DFT results

At the BEEF-vdW on rev-vdW-DF2 geometries level, an ordered monolayer of the carboxylic acid C5H10O2 (R-COOH → RCOO* + ½ H2, R = butyl) on bare Cu(100) substrate (coverage 4.51 molecules nm⁻², 2 per surface cell) (remark: not checked against measurements) shows a reaction energy per molecule (from the uncoated surface and the gas, negative if favourable) of -0.85 eV and a work function of the uncoated surface of 4.73 eV.